Calculated properties

Task: estimate the r²SCAN+U result for Cr2F5 in C2/c.
Answer: elastic constant (C11) 77.4 GPa, elastic constant (C12) -8.3 GPa, elastic constant (C13) 52.6 GPa, elastic constant (C22) 151 GPa, elastic constant (C23) -18.5 GPa and elastic constant (C33) 186 GPa

Task: estimate the DFT (r2SCAN) result for MnAu5Zn4 in P4/mmm.
Answer: elastic constant (C11) 140 GPa, elastic constant (C12) 128 GPa, elastic constant (C13) 128 GPa, elastic constant (C33) 143 GPa, elastic constant (C44) 54.3 GPa and elastic constant (C66) 56.0 GPa

Task: estimate the r²SCAN+rVV10 result for C8H4N8Tl2 in C2/c.
Answer: elastic constant (C44) 5.3 GPa, elastic constant (C55) 10.7 GPa, elastic constant (C66) 9.3 GPa, elastic constant (C15) 6.2 GPa, elastic constant (C25) -0.4 GPa and elastic constant (C35) 7.7 GPa

Task: estimate the DFT (r2SCAN) result for Zn2As2O7 in C2/c.
Answer: elastic constant (C46) -5.0 GPa

Task: estimate the DFT (r2SCAN) result for AgPd2F5 in C2/m (remark: elastically unstable).
Answer: elastic constant (C46) 12.3 GPa

Task: estimate the r²SCAN+rVV10 result for C10H11NO2 in P-1.
Answer: elastic constant (C44) 7.9 GPa, elastic constant (C55) 11.7 GPa, elastic constant (C66) 12.3 GPa, elastic constant (C14) 0.9 GPa, elastic constant (C15) -1.6 GPa and elastic constant (C16) 7.0 GPa

Task: estimate the DFT (r2SCAN) result for NiSbF in Pmmn.
Answer: elastic constant (C11) 120 GPa, elastic constant (C12) 110 GPa, elastic constant (C13) 28.0 GPa, elastic constant (C22) 163 GPa, elastic constant (C23) 18.6 GPa and elastic constant (C33) 347 GPa

Q: What does r²SCAN+rVV10 give for CaY4Bi5 in Immm?
A: The elastic constant (C11) is 89.1 GPa, the elastic constant (C12) is 17.3 GPa, the elastic constant (C13) is 55.6 GPa, the elastic constant (C22) is 133 GPa, the elastic constant (C23) is 17.0 GPa and the elastic constant (C33) is 88.6 GPa.

Q: What does DFT (r2SCAN) give for Tm5S7 in C2/m?
A: The elastic constant (C46) is -0.1 GPa.

Task: estimate the DFT (r2SCAN) result for Y4PtSeS2 in P2/m.
Answer: elastic constant (C46) 18.2 GPa

Task: estimate the r²SCAN+U result for Y2NiFeO6 in P21/c.
Answer: elastic constant (C44) 97.2 GPa, elastic constant (C55) 75.5 GPa, elastic constant (C66) 72.1 GPa, elastic constant (C15) -0.7 GPa, elastic constant (C25) -1.7 GPa and elastic constant (C35) 4.8 GPa

Task: estimate the r²SCAN+rVV10 result for C16H16 in P-4n2.
Answer: elastic constant (C11) 19.3 GPa, elastic constant (C12) 15.0 GPa, elastic constant (C13) 3.3 GPa, elastic constant (C33) 45.0 GPa, elastic constant (C44) 0.9 GPa and elastic constant (C66) 8.8 GPa

Task: estimate the r²SCAN+rVV10 result for TaIrTe4 in Cm.
Answer: elastic constant (C11) 36.7 GPa, elastic constant (C12) 17.4 GPa, elastic constant (C13) 19.8 GPa, elastic constant (C22) 121 GPa, elastic constant (C23) 34.4 GPa and elastic constant (C33) 113 GPa

Q: What does DFT (r2SCAN) give for CaZnSnO4 in Imma?
A: The elastic constant (C11) is 191 GPa, the elastic constant (C12) is 75.4 GPa, the elastic constant (C13) is 128 GPa, the elastic constant (C22) is 243 GPa, the elastic constant (C23) is 116 GPa and the elastic constant (C33) is 148 GPa.

Q: What does r²SCAN+rVV10 give for C14H18O10S2 in P-1?
A: The elastic constant (C44) is 13.0 GPa, the elastic constant (C55) is 7.7 GPa, the elastic constant (C66) is 10.8 GPa, the elastic constant (C14) is -2.3 GPa, the elastic constant (C15) is 1.3 GPa and the elastic constant (C16) is 3.1 GPa.

Task: estimate the DFT (r2SCAN) result for NbCr2P in Cmcm.
Answer: elastic constant (C44) 98.0 GPa, elastic constant (C55) 126 GPa and elastic constant (C66) 112 GPa

Task: estimate the r²SCAN+rVV10 result for C3H5N3S in P21/c.
Answer: elastic constant (C11) 18.3 GPa, elastic constant (C12) 8.5 GPa, elastic constant (C13) 10.7 GPa, elastic constant (C22) 14.5 GPa, elastic constant (C23) 7.3 GPa and elastic constant (C33) 18.5 GPa

Q: What does r²SCAN+rVV10 give for CuP2Se in Pbca?
A: The elastic constant (C44) is 18.9 GPa, the elastic constant (C55) is 12.7 GPa and the elastic constant (C66) is 39.6 GPa.

Q: What does DFT (r2SCAN) give for Fe5Al in C2/m?
A: The elastic constant (C11) is 342 GPa, the elastic constant (C12) is 48.3 GPa, the elastic constant (C13) is 101 GPa, the elastic constant (C22) is 319 GPa, the elastic constant (C23) is 115 GPa and the elastic constant (C33) is 257 GPa.

Task: estimate the DFT (r2SCAN) result for Ta6Mo5Ir in Immm.
Answer: elastic constant (C44) 91.5 GPa, elastic constant (C55) 143 GPa and elastic constant (C66) 92.8 GPa

Q: What does r²SCAN+rVV10 give for AgInSnSe4 in Imma?
A: The elastic constant (C11) is 91.8 GPa, the elastic constant (C12) is 36.0 GPa, the elastic constant (C13) is 56.5 GPa, the elastic constant (C22) is 97.9 GPa, the elastic constant (C23) is 57.4 GPa and the elastic constant (C33) is 73.0 GPa.

Q: What does DFT (r2SCAN) give for La3Au2Ga4 in C2/m?
A: The elastic constant (C11) is 128 GPa, the elastic constant (C12) is 54.7 GPa, the elastic constant (C13) is 41.7 GPa, the elastic constant (C22) is 149 GPa, the elastic constant (C23) is 51.2 GPa and the elastic constant (C33) is 124 GPa.

Q: What does DFT (r2SCAN) give for Y8CoGa2 in C2/m?
A: The elastic constant (C46) is 4.0 GPa.

Task: estimate the DFT (r2SCAN) result for Sr6Pt(CN2)2N3 in P2_12_12.
Answer: elastic constant (C11) 130 GPa, elastic constant (C12) 49.8 GPa, elastic constant (C13) 38.6 GPa, elastic constant (C22) 98.5 GPa, elastic constant (C23) 40.6 GPa and elastic constant (C33) 96.7 GPa